Relaxed structures from a DFT study of the reaction O-H* + In(acac)3 → O-In(acac)2* + Hacac (first ligand exchange) on hydroxylated α-Al2O3(0001), with 15.3 bridging OH per nm²

They can include metastable forms, forms that only their symmetry keeps from distorting, and reference structures, such as a clean host or a free molecule. Many lattices were held, and may come from another functional. Learned potentials proposed many of the starting structures, and made any amorphous part.

A slab (49 Al, 15 C, 42 H, 1 In and 90 O atoms), relaxed in r2SCAN+rVV10 with the first 35 atoms held:
197
Lattice="12.5758 0 0 -6.2879 10.891 0 0 0 27.5" pbc="T T F"
Al 0.001 0 6
Al 8.085 1.556 6
Al 3.594 3.112 6
Al -0.897 4.668 6
Al 7.187 6.224 6
Al 2.696 7.78 6
Al -1.796 9.335 6
O 11.002 0.59 6.137
O 1.299 1.069 6.137
O 3.871 1.453 6.137
O 6.511 2.146 6.137
O 9.383 2.625 6.137
O -0.621 3.009 6.137
O 2.019 3.702 6.137
O 4.892 4.181 6.137
O 7.464 4.565 6.137
O -2.472 5.258 6.137
O 0.401 5.737 6.137
O 2.972 6.121 6.137
O 5.612 6.814 6.137
O -4.091 7.293 6.137
O -1.519 7.677 6.137
O 1.121 8.369 6.137
O 3.994 8.848 6.137
O 6.565 9.233 6.137
O -3.37 9.925 6.137
O -0.498 10.404 6.137
O 2.074 10.789 6.137
Al 5.391 1.038 7.002
Al 0.899 2.594 7.002
Al 8.984 4.149 7.002
Al 4.492 5.705 7.002
Al 0.001 7.261 7.002
Al -4.491 8.817 7.002
Al 3.594 10.373 7.002
Al 2.695 0.519 7.28
Al 10.78 2.074 7.279
Al 6.29 3.631 7.278
Al 1.798 5.187 7.279
Al -2.695 6.742 7.278
Al 5.391 8.298 7.28
Al 0.9 9.855 7.278
O 4.276 0.067 8.278
O 6.789 0.557 8.274
O 9.6 0.929 8.276
O -0.214 1.623 8.277
O 2.295 2.121 8.284
O 5.109 2.49 8.279
O 7.871 3.177 8.276
O 10.38 3.671 8.274
O 0.619 4.044 8.282
O 3.379 4.733 8.278
O 5.888 5.224 8.277
O 8.699 5.599 8.277
O -1.118 6.291 8.276
O 1.397 6.781 8.277
O 4.205 7.152 8.28
O 6.972 7.846 8.278
O -3.093 8.339 8.278
O -0.284 8.711 8.277
O 2.48 9.4 8.277
O 4.992 9.892 8.279
O -4.773 10.268 8.278
Al 8.089 1.552 9.146
Al 3.6 3.114 9.147
Al -0.903 4.666 9.147
Al 0.003 0.002 9.151
Al 7.187 6.222 9.152
Al 2.692 7.777 9.153
Al -1.797 9.336 9.15
Al 5.391 1.037 9.607
Al 0.901 2.599 9.614
Al 8.979 4.148 9.607
Al 4.491 5.706 9.607
Al -0.008 7.268 9.602
Al -4.493 8.816 9.61
Al 3.594 10.365 9.608
O 3.861 1.675 10.446
O 0.19 5.63 10.442
O 8.366 0.115 10.46
O 11.188 0.473 10.464
O 1.109 0.964 10.462
O 6.706 2.028 10.452
O 9.203 2.515 10.456
O -0.626 3.23 10.452
O 2.222 3.617 10.488
O 4.696 4.082 10.48
O 7.462 4.785 10.458
O -2.293 5.14 10.467
O 2.965 6.316 10.471
O 5.806 6.701 10.452
O 8.3 7.186 10.465
O -1.52 7.904 10.463
O 1.307 8.255 10.457
O 3.803 8.728 10.461
O 6.566 9.456 10.466
O -3.189 9.813 10.47
O -0.681 10.299 10.461
Al 2.69 0.52 11.398
Al 10.785 2.07 11.376
Al 6.301 3.62 11.389
Al 1.741 5.201 11.359
Al -2.695 6.74 11.384
Al 5.393 8.29 11.385
Al 0.906 9.846 11.383
Al 12.552 0.009 11.721
Al 8.073 1.57 11.709
Al 3.595 3.096 11.71
Al -0.924 4.682 11.722
Al 7.164 6.234 11.721
Al 2.68 7.783 11.729
Al -1.817 9.358 11.714
O 5.142 2.612 12.516
O 0.637 4.229 12.529
O 1.543 6.642 12.54
O 4.232 7.307 12.523
O 6.958 0.437 12.612
H 4.8 0.634 12.643
O 9.614 1.099 12.565
O -0.411 1.543 12.622
O 2.427 2.016 12.566
H 0.358 2.144 12.6
O 7.678 3.092 12.608
O -2.034 3.546 12.614
H 8.415 3.727 12.627
O 6.032 5.103 12.579
H 4.063 5.243 12.602
O 8.709 5.763 12.563
O -1.322 6.21 12.62
H -0.558 6.814 12.632
O 6.767 7.762 12.623
O -2.934 8.223 12.616
H 7.52 8.379 12.643
O -0.28 8.892 12.582
O 2.272 9.304 12.63
O 5.125 9.776 12.591
O -4.774 10.443 12.585
O -2.219 10.88 12.616
H 3.042 9.901 12.655
O 3.324 4.62 12.816
H 7.38 0.154 13.429
H 5.332 2.839 13.433
H -1.609 3.25 13.424
H -2.505 7.907 13.417
H 5.44 9.476 13.448
H 9.768 1.39 13.465
H 2.69 1.859 13.489
H 0.808 4.262 13.483
H 6.268 4.867 13.487
H 8.852 6.016 13.475
H 1.664 6.487 13.49
H 4.461 7.312 13.454
H -0.154 9.272 13.454
H -4.636 10.773 13.475
H -2.795 10.422 14.894
H -0.502 2.224 15.033
H 8.129 2.925 14.977
O 5.651 3.754 15.045
In 3.551 4.558 15.015
O 3.387 2.238 15.07
O 1.417 3.998 15.136
O 2.288 6.449 15.135
H 6.857 8.058 15.138
O 5.021 6.211 15.205
H 0.499 8.133 15.192
H -1.173 3.785 15.537
C 2.511 7.596 15.636
H 1.544 9.526 15.619
C 4.12 1.385 15.663
C 6.155 2.768 15.682
C 4.958 7.357 15.758
C 1.309 8.481 15.834
C 3.515 0.027 15.874
C -0.547 2.945 15.861
C 7.627 2.866 15.95
C 3.777 8.064 16.009
C 5.445 1.624 16.056
C 0.841 3.457 16.128
C 6.288 7.984 16.072
H 2.487 0.134 16.232
H 3.85 9.053 16.447
H 8.007 2.018 16.523
H 7.838 3.798 16.483
H 6.194 8.967 16.534
H 5.975 0.837 16.579
H -2.197 10.306 16.569
H -1.003 2.478 16.734
H 6.845 7.317 16.738
H 0.975 8.412 16.876
O 3.508 4.404 17.155
C 1.389 3.321 17.413
C 2.634 3.794 17.852
H 0.77 2.83 18.154
H 3.924 2.977 19.329
C 3.018 3.59 19.292
H 3.272 4.557 19.734
H 2.233 3.114 19.878

A slab (49 Al, 15 C, 42 H, 1 In and 90 O atoms), relaxed in r2SCAN+rVV10 with the first 35 atoms held:
197
Lattice="12.5758 0 0 -6.2879 10.891 0 0 0 27.5" pbc="T T F"
Al 0.001 0 6
Al 8.085 1.556 6
Al 3.594 3.112 6
Al -0.897 4.668 6
Al 7.187 6.224 6
Al 2.696 7.78 6
Al -1.796 9.335 6
O 11.002 0.59 6.137
O 1.299 1.069 6.137
O 3.871 1.453 6.137
O 6.511 2.146 6.137
O 9.383 2.625 6.137
O -0.621 3.009 6.137
O 2.019 3.702 6.137
O 4.892 4.181 6.137
O 7.464 4.565 6.137
O -2.472 5.258 6.137
O 0.401 5.737 6.137
O 2.972 6.121 6.137
O 5.612 6.814 6.137
O -4.091 7.293 6.137
O -1.519 7.677 6.137
O 1.121 8.369 6.137
O 3.994 8.848 6.137
O 6.565 9.233 6.137
O -3.37 9.925 6.137
O -0.498 10.404 6.137
O 2.074 10.789 6.137
Al 5.391 1.038 7.002
Al 0.899 2.594 7.002
Al 8.984 4.149 7.002
Al 4.492 5.705 7.002
Al 0.001 7.261 7.002
Al -4.491 8.817 7.002
Al 3.594 10.373 7.002
Al 2.695 0.519 7.281
Al 10.781 2.074 7.279
Al 6.29 3.63 7.279
Al 1.798 5.187 7.278
Al -2.695 6.743 7.278
Al 5.391 8.299 7.28
Al 0.899 9.855 7.278
O 4.276 0.067 8.279
O 6.788 0.557 8.275
O 9.6 0.93 8.277
O -0.214 1.622 8.277
O 2.296 2.121 8.283
O 5.109 2.49 8.28
O 7.87 3.176 8.277
O 10.379 3.671 8.274
O 0.62 4.044 8.28
O 3.38 4.733 8.279
O 5.887 5.223 8.278
O 8.7 5.599 8.277
O -1.118 6.291 8.275
O 1.398 6.781 8.277
O 4.206 7.153 8.279
O 6.972 7.846 8.278
O -3.093 8.339 8.278
O -0.285 8.711 8.277
O 2.481 9.401 8.277
O 4.992 9.892 8.279
O -4.773 10.267 8.278
Al 8.088 1.552 9.147
Al -0.901 4.666 9.144
Al 7.187 6.221 9.148
Al 0.005 0.001 9.153
Al 3.599 3.113 9.15
Al 2.693 7.778 9.151
Al -1.798 9.336 9.153
Al 5.389 1.037 9.609
Al 0.903 2.596 9.614
Al 8.978 4.148 9.607
Al 4.492 5.706 9.606
Al -0.007 7.269 9.601
Al -4.492 8.817 9.61
Al 3.594 10.366 9.607
O 3.861 1.675 10.449
O -0.626 3.228 10.447
O 0.193 5.632 10.44
O 8.365 0.118 10.46
O 11.188 0.472 10.465
O 1.111 0.962 10.462
O 6.703 2.029 10.459
O 9.201 2.517 10.46
O 2.224 3.618 10.483
O 4.694 4.082 10.485
O 7.461 4.783 10.456
O -2.292 5.138 10.47
O 2.969 6.32 10.471
O 5.803 6.702 10.453
O 8.304 7.183 10.462
O -1.52 7.901 10.464
O 1.309 8.258 10.454
O 3.805 8.731 10.461
O 6.564 9.454 10.464
O -3.186 9.811 10.469
O -0.683 10.298 10.463
Al 2.694 0.518 11.403
Al 10.786 2.067 11.374
Al 6.294 3.617 11.396
Al 1.747 5.202 11.356
Al -2.691 6.737 11.388
Al 5.39 8.288 11.393
Al 0.903 9.849 11.381
Al 12.556 0.01 11.722
Al 8.071 1.573 11.712
Al 3.593 3.101 11.717
Al -0.92 4.675 11.713
Al 7.169 6.236 11.708
Al 2.683 7.79 11.722
Al -1.817 9.357 11.721
O 5.13 2.627 12.536
O 0.643 4.214 12.513
O 1.534 6.653 12.538
O 4.224 7.319 12.547
O 6.955 0.44 12.613
O 9.612 1.1 12.566
O -0.411 1.54 12.623
O 2.429 2.014 12.56
H 0.355 2.145 12.61
O 7.672 3.095 12.618
O -2.019 3.538 12.625
H 8.413 3.727 12.648
O 6.026 5.112 12.565
H 4.049 5.262 12.599
O 8.705 5.758 12.565
O -1.317 6.198 12.626
H -0.556 6.808 12.642
O 6.777 7.762 12.612
O -2.933 8.214 12.616
H 7.529 8.383 12.613
O -0.275 8.884 12.575
O 2.274 9.315 12.621
O 5.132 9.776 12.597
H 3.043 9.915 12.64
O -4.769 10.43 12.57
O -2.226 10.87 12.629
H 4.789 0.625 12.669
O 3.298 4.651 12.806
H 7.378 0.137 13.422
H -1.56 3.206 13.403
H -2.51 7.911 13.425
H 5.464 9.472 13.446
H 9.778 1.391 13.463
H 2.64 1.92 13.504
H 5.282 2.786 13.48
H 0.772 4.33 13.468
H 6.305 4.861 13.45
H 8.83 6.017 13.479
H 1.758 6.52 13.467
H 4.393 7.392 13.494
H -0.144 9.2 13.47
H -4.585 10.717 13.466
H 7.594 2.23 14.875
H -1.678 4.837 14.948
H 7.065 8.036 14.93
In 3.401 4.766 15.022
O 5.318 3.557 15.11
O 1.096 4.563 15.137
O 5.029 6.301 15.136
O 2.575 6.839 15.104
H 1.886 9.297 15.058
O 2.885 2.614 15.158
H 2.789 0.06 15.341
H 1.107 0.624 15.396
C 6.449 3.81 15.644
C 0.231 5.29 15.726
C 6.183 6.268 15.66
C 1.592 7.329 15.75
C 7.342 2.625 15.866
C -1.137 4.691 15.893
C 6.824 7.604 15.909
C 2.048 0.581 15.959
C 6.899 5.096 15.96
C 1.684 8.804 16.016
H -1.058 3.618 16.084
C 0.457 6.609 16.134
C 2.516 1.992 16.198
H 6.794 1.852 16.411
H 8.257 2.885 16.4
H 7.876 5.197 16.416
H 6.106 8.266 16.399
H 7.733 7.528 16.508
H 0.784 9.209 16.48
H -0.338 7.134 16.65
H -1.706 5.176 16.689
H 2.547 8.997 16.661
H 1.879 0.024 16.881
O 3.346 4.721 17.169
C 2.501 2.507 17.504
C 2.901 3.788 17.912
H 2.154 1.839 18.282
C 2.814 4.142 19.372
H 2.131 4.989 19.486
H 3.795 4.478 19.717
H 2.472 3.313 19.99

A slab (49 Al, 15 C, 42 H, 1 In and 90 O atoms), relaxed in r2SCAN+rVV10 with the first 35 atoms held:
197
Lattice="12.5758 0 0 -6.2879 10.891 0 0 0 27.5" pbc="T T F"
Al 0.001 0 6
Al 8.085 1.556 6
Al 3.594 3.112 6
Al -0.897 4.668 6
Al 7.187 6.224 6
Al 2.696 7.78 6
Al -1.796 9.335 6
O 11.002 0.59 6.137
O 1.299 1.069 6.137
O 3.871 1.453 6.137
O 6.511 2.146 6.137
O 9.383 2.625 6.137
O -0.621 3.009 6.137
O 2.019 3.702 6.137
O 4.892 4.181 6.137
O 7.464 4.565 6.137
O -2.472 5.258 6.137
O 0.401 5.737 6.137
O 2.972 6.121 6.137
O 5.612 6.814 6.137
O -4.091 7.293 6.137
O -1.519 7.677 6.137
O 1.121 8.369 6.137
O 3.994 8.848 6.137
O 6.565 9.233 6.137
O -3.37 9.925 6.137
O -0.498 10.404 6.137
O 2.074 10.788 6.137
Al 5.39 1.038 7.002
Al 0.899 2.594 7.002
Al 8.984 4.149 7.002
Al 4.492 5.705 7.002
Al 0.001 7.261 7.002
Al -4.49 8.817 7.002
Al 3.594 10.373 7.002
Al 2.696 0.52 7.279
Al 10.78 2.075 7.279
Al 6.288 3.632 7.278
Al 1.798 5.187 7.28
Al -2.694 6.742 7.281
Al 5.39 8.297 7.279
Al 0.899 9.853 7.278
O 4.276 0.066 8.28
O 6.788 0.56 8.278
O 9.599 0.931 8.275
O -0.215 1.621 8.279
O 2.297 2.115 8.276
O 5.107 2.487 8.277
O 7.867 3.179 8.279
O 10.379 3.671 8.277
O 0.615 4.044 8.277
O 3.378 4.734 8.275
O 5.89 5.227 8.276
O 8.699 5.599 8.28
O -1.114 6.29 8.281
O 1.396 6.782 8.276
O 4.209 7.155 8.278
O 6.973 7.847 8.279
O -3.092 8.338 8.279
O -0.282 8.712 8.278
O 2.48 9.4 8.28
O 4.992 9.893 8.278
O -4.772 10.267 8.278
Al 8.086 1.556 9.144
Al 3.595 3.114 9.148
Al -6.284 10.889 9.148
Al -0.898 4.666 9.152
Al 7.185 6.224 9.152
Al 2.695 7.775 9.151
Al -1.794 9.334 9.151
Al 5.386 1.041 9.607
Al 0.899 2.595 9.606
Al 8.977 4.155 9.609
Al 4.488 5.708 9.609
Al -0.002 7.259 9.609
Al -4.492 8.817 9.609
Al 3.593 10.368 9.604
O 8.363 0.122 10.455
O 11.187 0.477 10.462
O 1.113 0.964 10.463
O 3.868 1.675 10.46
O 6.69 2.034 10.472
O 9.194 2.517 10.455
O -0.622 3.232 10.456
O 2.207 3.59 10.459
O 4.704 4.076 10.458
O 7.459 4.788 10.468
O -2.285 5.147 10.465
O 0.213 5.63 10.469
O 2.961 6.34 10.453
O 5.803 6.705 10.459
O 8.301 7.187 10.466
O -1.519 7.902 10.463
O 1.305 8.256 10.465
O 3.806 8.738 10.465
O 6.566 9.457 10.461
O -3.185 9.813 10.469
O -0.685 10.3 10.461
Al 2.699 0.518 11.388
Al 10.781 2.075 11.369
Al 6.278 3.631 11.401
Al 1.799 5.184 11.395
Al -2.69 6.74 11.386
Al 5.391 8.296 11.39
Al 0.897 9.851 11.37
Al 12.56 0.017 11.713
Al 8.065 1.578 11.704
Al 3.57 3.128 11.709
Al -0.908 4.689 11.724
Al 7.166 6.244 11.719
Al 2.673 7.79 11.721
Al -1.816 9.358 11.72
O 4.22 7.331 12.535
O 6.951 0.441 12.603
O 9.606 1.103 12.563
O -0.413 1.55 12.611
O 2.441 2 12.603
H 0.343 2.167 12.591
O 5.099 2.678 12.587
O 7.672 3.103 12.615
O 10.516 3.557 12.577
H 8.418 3.73 12.628
O 0.631 4.209 12.558
O 3.174 4.65 12.626
O 6.023 5.125 12.595
H 3.935 5.258 12.62
O 8.706 5.768 12.569
O -1.322 6.206 12.633
O 1.554 6.669 12.614
O 6.766 7.766 12.631
O -2.935 8.221 12.612
O -0.271 8.885 12.565
O 2.281 9.333 12.611
O 5.142 9.788 12.597
H 3.038 9.947 12.586
O -4.766 10.436 12.569
O -2.215 10.88 12.628
H 4.817 0.617 12.651
H -0.557 6.81 12.66
H 7.522 8.38 12.652
H 7.381 0.12 13.401
H 2.835 1.747 13.443
H -1.703 3.303 13.429
H -2.52 7.924 13.427
H 5.519 9.46 13.417
H 9.763 1.391 13.463
H 5.123 3.024 13.489
H 0.894 4.318 13.478
H 6.312 4.866 13.474
H 8.858 6.047 13.472
H 1.925 6.392 13.459
H 4.386 7.278 13.478
H -0.114 9.159 13.469
H -4.602 10.717 13.471
H 7.08 2.244 14.473
H 3.359 9.081 14.534
H -0.554 2.361 14.647
H 5.836 1.234 15.189
H -0.855 4.041 15.172
C 6.618 1.961 15.43
O 5.001 3.667 15.368
H 4.868 8.738 15.395
C -0.562 3.044 15.512
O 1.641 3.874 15.455
O 3.387 6.6 15.459
C 3.794 8.911 15.526
C 5.994 3.175 16.031
H 7.363 1.513 16.088
C 0.828 3.095 16.068
C 3.195 7.682 16.13
H 3.646 9.796 16.146
H -1.28 2.672 16.244
In 3.4 4.673 16.398
C 1.126 2.266 17.156
C 6.538 3.717 17.198
C 2.479 7.801 17.325
H 0.322 1.632 17.507
O 3.371 2.892 17.628
H 7.419 3.226 17.593
O 4.988 5.462 17.646
H 2.364 8.805 17.715
C 2.343 2.177 17.844
O 2.012 5.525 17.828
C 6.062 4.832 17.901
C 1.909 6.765 18.078
H 3.383 0.582 18.791
H 7.073 6.409 18.903
H 1.617 0.519 19.044
C 2.481 1.177 18.957
C 6.848 5.353 19.071
H 7.775 4.805 19.235
H 0.144 6.611 19.254
C 1.115 7.109 19.308
H 0.973 8.182 19.431
H 2.623 1.716 19.898
H 6.226 5.3 19.97
H 1.631 6.706 20.185

A slab (49 Al, 21 H and 84 O atoms), relaxed in r2SCAN+rVV10 with the first 35 atoms held:
154
Lattice="12.5758 0 0 -6.2879 10.891 0 0 0 27.5" pbc="T T F"
Al 0.001 0 6
Al 8.085 1.556 6
Al 3.594 3.112 6
Al -0.897 4.668 6
Al 7.187 6.224 6
Al 2.696 7.78 6
Al -1.796 9.335 6
O 11.002 0.59 6.137
O 1.299 1.069 6.137
O 3.871 1.453 6.137
O 6.511 2.146 6.137
O 9.383 2.625 6.137
O -0.621 3.009 6.137
O 2.019 3.702 6.137
O 4.892 4.181 6.137
O 7.464 4.565 6.137
O -2.472 5.258 6.137
O 0.401 5.737 6.137
O 2.972 6.121 6.137
O 5.612 6.814 6.137
O -4.091 7.293 6.137
O -1.519 7.677 6.137
O 1.121 8.369 6.137
O 3.994 8.848 6.137
O 6.565 9.233 6.137
O -3.37 9.925 6.137
O -0.498 10.404 6.137
O 2.074 10.788 6.137
Al 5.39 1.038 7.002
Al 0.899 2.594 7.002
Al 8.984 4.149 7.002
Al 4.492 5.705 7.002
Al 0.001 7.261 7.002
Al -4.49 8.817 7.002
Al 3.594 10.373 7.002
Al 2.695 0.518 7.277
Al 10.781 2.075 7.278
Al 6.29 3.632 7.279
Al 1.798 5.189 7.28
Al -2.695 6.743 7.279
Al 5.389 8.298 7.28
Al 0.898 9.853 7.28
O 4.275 0.069 8.279
O 6.786 0.557 8.279
O 9.595 0.931 8.276
O -0.214 1.624 8.276
O 2.3 2.115 8.278
O 5.107 2.488 8.279
O 7.872 3.176 8.281
O 10.384 3.671 8.278
O 0.619 4.045 8.275
O 3.381 4.735 8.283
O 5.89 5.224 8.279
O 8.701 5.597 8.276
O -1.114 6.292 8.28
O 1.398 6.784 8.28
O 4.207 7.155 8.279
O 6.969 7.843 8.277
O -3.095 8.337 8.275
O -0.285 8.714 8.28
O 2.477 9.402 8.28
O 4.988 9.894 8.274
O -4.776 10.266 8.273
Al 8.085 1.551 9.147
Al 3.596 3.112 9.148
Al -0.891 4.671 9.15
Al 6.287 10.887 9.147
Al 7.188 6.222 9.15
Al 2.694 7.779 9.157
Al -1.801 9.333 9.151
Al 5.387 1.039 9.601
Al 0.903 2.596 9.601
Al 8.989 4.15 9.605
Al 4.491 5.709 9.614
Al -0.003 7.267 9.614
Al -4.501 8.812 9.607
Al 3.589 10.369 9.604
O 1.111 0.961 10.449
O 8.364 0.115 10.47
O 11.186 0.485 10.451
O 3.872 1.673 10.472
O 6.701 2.035 10.458
O 9.214 2.512 10.465
O -0.61 3.241 10.452
O 2.212 3.593 10.461
O 4.716 4.066 10.473
O 7.469 4.787 10.454
O -2.285 5.144 10.466
O 0.216 5.634 10.463
O 2.975 6.347 10.469
O 5.792 6.698 10.469
O 8.298 7.182 10.456
O -1.524 7.905 10.465
O 1.297 8.264 10.473
O 3.796 8.746 10.465
O 6.559 9.454 10.452
O -3.192 9.812 10.456
O -0.704 10.31 10.468
Al 2.67 0.511 11.374
Al 10.817 2.079 11.363
Al 6.317 3.625 11.365
Al 1.804 5.188 11.391
Al -2.699 6.74 11.387
Al 5.381 8.308 11.411
Al 0.86 9.859 11.403
Al 12.571 0.002 11.717
Al 8.116 1.555 11.708
Al 3.578 3.127 11.71
Al -0.917 4.694 11.719
Al 7.157 6.248 11.716
Al 2.672 7.815 11.727
Al -1.842 9.358 11.721
O -4.767 10.418 12.536
O 7.01 0.455 12.632
O 9.651 1.045 12.581
O -0.404 1.543 12.597
O 2.428 2.008 12.578
H 0.357 2.15 12.62
O 5.126 2.595 12.599
O 7.684 3.077 12.606
O -2.034 3.536 12.6
H 8.42 3.714 12.642
O 0.623 4.216 12.565
O 3.187 4.639 12.629
O 6.046 5.078 12.598
O 8.698 5.759 12.562
O -1.328 6.209 12.625
O 1.551 6.661 12.599
O 4.201 7.357 12.597
O 6.746 7.758 12.608
O -2.959 8.216 12.603
O -0.323 8.915 12.59
O 2.177 9.293 12.64
O 5.171 9.786 12.612
H 4.347 10.29 12.617
O -2.292 10.863 12.642
H 4.611 0.71 12.701
H 6.226 1.006 12.747
H 3.925 5.273 12.665
H -0.579 6.831 12.663
H 7.477 8.395 12.676
H 2.696 10.052 12.916
H -1.617 3.252 13.419
H 6.455 4.828 13.432
H 1.937 6.412 13.443
H 4.413 7.751 13.448
H -2.548 7.944 13.429
H -0.102 9.283 13.449
H 9.739 1.401 13.47
H 2.71 1.745 13.456
H 5.244 2.992 13.466
H 0.785 4.488 13.47
H 8.862 6.037 13.465
H -4.621 10.578 13.468

A slab (49 Al, 10 C, 34 H, 1 In and 88 O atoms), relaxed in r2SCAN+rVV10 with the first 35 atoms held:
182
Lattice="12.5758 0 0 -6.2879 10.891 0 0 0 27.5" pbc="T T F"
Al 0.001 0 6
Al 8.085 1.556 6
Al 3.594 3.112 6
Al -0.897 4.668 6
Al 7.187 6.224 6
Al 2.696 7.78 6
Al -1.796 9.335 6
O 11.002 0.59 6.137
O 1.299 1.069 6.137
O 3.871 1.453 6.137
O 6.511 2.146 6.137
O 9.383 2.625 6.137
O -0.621 3.009 6.137
O 2.019 3.702 6.137
O 4.892 4.181 6.137
O 7.464 4.565 6.137
O -2.472 5.258 6.137
O 0.401 5.737 6.137
O 2.972 6.121 6.137
O 5.612 6.814 6.137
O -4.091 7.293 6.137
O -1.519 7.677 6.137
O 1.121 8.369 6.137
O 3.994 8.848 6.137
O 6.565 9.233 6.137
O -3.37 9.925 6.137
O -0.498 10.404 6.137
O 2.074 10.789 6.137
Al 5.391 1.038 7.002
Al 0.899 2.594 7.002
Al 8.984 4.149 7.002
Al 4.492 5.705 7.002
Al 0.001 7.261 7.002
Al -4.491 8.817 7.002
Al 3.594 10.373 7.002
Al 2.696 0.516 7.28
Al 10.779 2.072 7.28
Al 6.29 3.63 7.279
Al 1.796 5.19 7.277
Al -2.694 6.744 7.279
Al 5.39 8.298 7.279
Al 0.899 9.855 7.281
O 4.272 0.072 8.284
O 6.785 0.563 8.278
O 9.602 0.933 8.278
O -0.213 1.618 8.282
O 2.295 2.115 8.282
O 5.105 2.49 8.28
O 7.872 3.176 8.282
O 10.385 3.665 8.278
O 0.613 4.039 8.277
O 3.377 4.735 8.274
O 5.891 5.225 8.276
O 8.704 5.596 8.278
O -1.118 6.291 8.273
O 1.396 6.785 8.274
O 4.211 7.155 8.273
O 6.975 7.842 8.28
O -3.092 8.339 8.278
O -0.288 8.715 8.275
O 2.48 9.405 8.276
O 4.993 9.892 8.275
O -4.773 10.265 8.281
Al 3.593 3.118 9.139
Al -0.901 4.67 9.141
Al 7.194 6.218 9.149
Al 8.089 1.551 9.157
Al 2.697 7.788 9.158
Al -1.796 9.338 9.161
Al 6.288 10.881 9.151
Al 5.387 1.043 9.612
Al 0.898 2.583 9.602
Al 8.984 4.14 9.61
Al 4.497 5.716 9.596
Al -0.003 7.274 9.599
Al -4.487 8.809 9.612
Al 3.589 10.366 9.611
O 0.196 5.618 10.433
O 2.97 6.353 10.43
O 8.361 0.136 10.452
O 11.19 0.463 10.468
O 1.11 0.953 10.472
O 3.857 1.691 10.472
O 6.69 2.044 10.47
O 9.205 2.519 10.476
O -0.608 3.204 10.482
O 2.195 3.611 10.464
O 4.701 4.085 10.46
O 7.468 4.786 10.462
O -2.283 5.121 10.467
O 5.807 6.693 10.461
O 8.315 7.181 10.469
O -1.516 7.893 10.461
O 1.298 8.273 10.45
O 3.804 8.734 10.457
O 6.562 9.437 10.463
O -3.181 9.801 10.474
O -0.694 10.307 10.463
Al 1.784 5.264 11.318
Al 2.698 0.505 11.376
Al 10.784 2.041 11.405
Al 6.289 3.631 11.391
Al -2.665 6.728 11.388
Al 5.372 8.266 11.398
Al 0.903 9.885 11.389
Al 8.067 1.586 11.735
Al 3.579 3.153 11.69
Al -0.904 4.627 11.706
Al 7.186 6.237 11.711
Al 2.643 7.795 11.749
Al -1.788 9.347 11.744
Al 6.258 10.848 11.717
O 4.201 7.299 12.535
O 4.053 0.011 12.612
O 6.918 0.48 12.581
H 4.821 0.612 12.648
O 9.604 1.093 12.567
O 2.357 2.08 12.582
O 5.08 2.69 12.589
O 7.662 3.112 12.629
O -1.985 3.511 12.638
O 0.691 4.293 12.627
O 3.179 4.703 12.599
O 6.049 5.115 12.6
H 3.934 5.328 12.59
O 8.726 5.767 12.579
O -1.283 6.153 12.592
H -0.434 6.629 12.574
O 1.483 6.682 12.57
O 6.773 7.747 12.627
O -2.879 8.194 12.644
H 7.516 8.375 12.643
O -0.243 9.004 12.622
O 2.278 9.345 12.595
O 5.124 9.737 12.591
H 3.045 9.941 12.63
O -4.753 10.434 12.556
O -0.446 1.444 12.669
H 1.099 3.41 12.665
H 8.406 3.74 12.653
H 0.396 1.903 12.761
H 0.192 8.174 12.857
H 7.194 0.106 13.422
H 6.441 4.801 13.422
H 9.77 1.33 13.481
H 2.638 1.866 13.478
H 5.191 3.034 13.482
H -1.559 3.271 13.468
H 8.848 6.12 13.463
H 4.284 7.36 13.493
H -2.423 7.923 13.452
H 5.415 9.461 13.463
H -4.544 10.571 13.48
In 1.721 5.577 14.334
H 9.823 4.7 14.806
H 6.242 6.746 14.8
H 3.905 1.254 14.985
H -0.33 9.89 15.049
O 3.707 6.187 15.077
O 2.301 3.665 15.222
O -0.169 5.035 15.257
O 1.319 7.452 15.41
C 4.672 5.457 15.458
C 3.457 3.275 15.577
C -1.119 5.824 15.571
C 4.609 4.072 15.681
C 5.969 6.179 15.698
C 0.184 7.939 15.683
C -2.457 5.161 15.755
C -1.015 7.205 15.758
C 3.586 1.803 15.884
C 0.123 9.423 15.931
H 5.512 3.585 16.033
H 6.78 5.501 15.971
H -1.913 7.747 16.037
H -3.229 5.859 16.085
H 1.13 9.817 16.069
H 2.62 1.41 16.205
H -2.362 4.357 16.491
H 5.821 6.901 16.507
H 4.34 1.612 16.65
H -0.501 9.66 16.796
